PBEsol gives cubic Lu₃SnC (Pm-3m) a bulk elastic modulus of 98 GPa. rev-vdW-DF2 predicts that trigonal W₂SnS₆ (P3m1) (-1% biaxial strain in the (0001) plane) has a density of states N(E) averaged over approximately EF ± 0.2 eV of 0.120 states/eV per atom, a strain energy per atom of 3.257 meV atom⁻¹ and an average in-plane stress (tensile positive) of -2.416 GPa. mBJ gives tetragonal AuAlSnSe₄ (I-4) a median ħω of optical transitions of 4.857 eV. r²SCAN predicts that monoclinic Ag₄CuNiSn₂ (Pm) (+1% uniaxial strain along [100]) has a maximum first-shell Cu–neighbour separation r_max of 3.304 Å. BLYP predicts that trigonal Te (P3₁21) (+2.4% uniaxial strain along [0001]) has a strain energy per atom of 2.510 meV atom⁻¹ and a stress along the uniaxial loading direction (positive for tension) of 0.768 GPa. PBEsol gives In4CaBi2 (C2/m) an E_form of -0.18 eV atom⁻¹. BEEF-vdW gives orthorhombic Zr₂MnRh (Cmmm) a density of states N(E) averaged over approximately EF ± 0.2 eV of 0.430 states/eV per atom. PET-OMat-S (machine-learned potential) predicts that SrLi2Ni (Cmcm) has a minimum optical phonon frequency ω_min at the Γ point (imaginary modes negative) of 63.03 cm⁻¹. MS1 predicts that tetragonal LiCa₄TaNb₂O₁₂ (I4/mmm) has a CBM effective mass of 0.77 m0. PET-OMAD-S (machine-learned potential) gives chalcopyrite MgSiN2 (I-42d) (+2.4% biaxial strain in the (001) plane) a strain energy per atom of 5.758 meV atom⁻¹ and an average in-plane stress (tensile positive) of 3.474 GPa. HSE06 predicts that rhombohedral SrBi₂TiO₆ (R3) has an E_form of -2.12 eV atom⁻¹. HSE06 gives rhombohedral LaGaH₆ (R-3m) a cell volume per atom of 9.4 Å³ per atom. PBEsol predicts that monoclinic CoNi₅ (P2/m) (+1.5% biaxial strain in the (100) plane, other dimensions held) has a mean nearest-neighbour (NN) spacing of 2.454 Å, a shortest center-to-vertex distance in the Co coordination polyhedron of 2.457 Å and a maximum first-shell Co–neighbour separation r_max of 2.479 Å. PET-OMat-S (machine-learned potential) gives hexagonal SrPdNi₄ (P-6m2) (remark: without LO-TO splitting) a maximum zone-center phonon frequency (no LO-TO splitting) of 261 cm⁻¹. HSE06+D3(BJ) predicts that triclinic CH₃F₂NOS (P-1) (at 1 GPa) (remark: doubtful) has a mh* (harmonic average over directions) of 5.715 m0. MS2 gives cubic TaNi (Pm-3m) a density of states N(E) averaged over approximately EF ± 0.2 eV of 1.311 states/eV per atom.